First-principles data

## Ge5Si in Imm2, +0.5% biaxial strain in the (001) plane
Tersoff (force field) results
lowest ω$_{opt}$(Γ) (< 0 if imaginary): 133.3 cm^-1

## GaAl2N3 in Immm
PET-MAD-S 1.6 (machine-learned potential) results
lowest ω$_{opt}$(Γ) (< 0 if imaginary): 195.1 cm^-1

## CuPt-ordered InP$_{0.5}$As$_{0.5}$, -1% uniaxial strain along [0001]
GFN1-xTB (tight binding) results
lowest ω$_{opt}$(Γ) (< 0 if imaginary): 27.19 cm^-1

## In3GaN2As2 in P-4m2
DFT (PBEsol) results
lowest ω$_{opt}$(Γ) (< 0 if imaginary): 26.85 cm^-1

## fluorite-type CoSi$_2$, -1% uniaxial strain along [111]
SevenNet-0 (machine-learned potential) results
lowest ω$_{opt}$(Γ) (< 0 if imaginary): 215.8 cm^-1

## ordered Si$_{0.5}$Ge$_{0.5}$ in P3m1
MACE-MPA-0 (machine-learned potential) results
lowest ω$_{opt}$(Γ) (< 0 if imaginary): 62.51 cm^-1

## CuO$_2$Zn in P3m1
DFT (PBEsol) results
lowest ω$_{opt}$(Γ) (< 0 if imaginary): 75.53 cm^-1

## Al$_2$LiNaO$_4$ in C2/m, +2.4% shear strain between [001] and [010]
DFT (PBEsol) results
lowest ω$_{opt}$(Γ) (< 0 if imaginary): 175.4 cm^-1

## GaIn$_2$P$_3$ in I$\bar{4}$m2, on the lattice of In2GaAs3
DFT (PBE) results
lowest ω$_{opt}$(Γ) (< 0 if imaginary): 65.78 cm^-1

## S in P3$_2$21
PET-OMat-S (machine-learned potential) results
lowest ω$_{opt}$(Γ) (< 0 if imaginary): 26.68 cm^-1

## tetradymite-type Sb$_2$SeTe$_2$ in R$\bar{3}$m
DFT (LDA) results
lowest ω$_{opt}$(Γ) (< 0 if imaginary): 54.53 cm^-1

## O$_3$W in Cmcm, +4.5% shear strain between [001] and [100]
DFT (PBE) results
lowest ω$_{opt}$(Γ) (< 0 if imaginary): 64.12 cm^-1